DFT results

- Pb₂SeTe(112̄0) surface (R3̄m), 9.0 Å film: LDA CBM depth below vacuum 4.1 eV
- NbSiC2 (R3m), (11-20) surface, 6.4 Å film: PBE CBM depth below vacuum 4.0 eV
- InGaSe2 (R3m), sheet, 1 layer: PBE0@PBE (remark: doubtful) CBM depth below vacuum 3.6 eV
- In3Sb3Se2STe6, sheet: r²SCAN+D4 (remark: doubtful) CBM depth below vacuum 4.9 eV
- wurtzite gallium monophosphide(101̄0) surface (P6₃mc), 6.6 Å film: LDA CBM depth below vacuum 4.1 eV [measured: GaP (F-43m): electron affinity = 3.75 eV]
- chalcopyrite zinc germanium diphosphide(110) surface, 7.8 Å film: LDA CBM depth below vacuum 4.9 eV [measured: ZnGeP2 (I-42d): electron affinity = 3.58 eV]
- Zn₄CdSe₅(100) surface (I4̄m2), 6.0 Å film: LDA CBM depth below vacuum 4.1 eV
- γ-copper monochloride(110) surface, 7.5 Å film: HSE06 CBM depth below vacuum 3.3 eV